rev-vdW-DF2 predicts that the W adatom on the S side of free-standing monolayer Janus 2H-WSSe has an equilibrium charge state at midgap of 0.00 e.
r²SCAN+rVV10 gives a vacancy of Se in free-standing monolayer 2H-MoSe2 an equilibrium charge state at midgap of 0.00 e.
r²SCAN+rVV10 gives arsenic atom replacing selenium in a free-standing 1T-ZrSe2 monolayer an equilibrium charge state at midgap of -1 e.
dielectric-dependent range-separated hybrid r²SCAN predicts that Ti interstitial within a freestanding 2H-WS2 monolayer has an equilibrium charge state at midgap of 0.00 e, a q_max (stable charge states) of 1 e and a most negative stable charge state of -1 e.